Computed values

Formula, Space group, System, Theory, Remark, Result
Ga4Al3Sb3As4, Imm2, -, SevenNet-0 (machine-learned potential), -, B_0 50 GPa
Co5Pt6, Immm, -, PBEsol, -, B_0 217 GPa
MgPt4Ag, F-43m, -, LDA (VWN), doubtful, density of electronic states g(E) within roughly 0.2 eV on either side of the Fermi level 0.482 states/eV per atom
H8NC3Cl, P21/c, -, PBEsol, -, calculated smallest valence-to-conduction band gap at the same k-point 5.772 eV
MgGeBi2, #123, -, PBEsol, doubtful, density of electronic states g(E) within roughly 0.2 eV on either side of the Fermi level 0.504 states/eV per atom; Fermi velocity averaged over the Fermi surface 9.099 10⁵ m/s
TlGeP, #156, -, LDA, -, V/N 24.9 Å3/atom
La2Pt2Pd4B, #139, -2% biaxial strain parallel to (001), PBEsol, -, V/N 16.7 Å3/atom
V4Mn5O12, #15, -, mBEEF, -, density of electronic states g(E) within roughly 0.4 eV on either side of the Fermi level 0.318 states/eV per atom; spin polarisation near the Fermi level 99.99 %; highest spin magnetic moment among all atomic sites 4.455 Bohr magnetons